Simulation summary

* ordered In₀.₂₅Al₀.₇₅P (space group P4̄3m), Si interstitial defect, ordered alloy, under the most favorable growth conditions for the defect, Δμ_Si = 0 eV relative to the elemental phase: r²SCAN with HSE06 band edges (remark: a lower state may be missing; the guest may have taken a host atom's site; not checked against measurements) defect formation energy of the 0 charge state for E_F at the valence band edge 3.98 eV